First-principles data

crystal  case  functional  remark  quadrupole coupling C_Q of ⁷¹Ga [MHz]
melt-quenched amorphous InGaZnO4 (quench rate 3 K/ps)  Ga atom (bonded to 5 O at 1.84 to 2.29 Å), defect-free, quenched sample 4  HSE06 on r²SCAN geometries  such values missed their lab check; a learned potential made the glass  17.8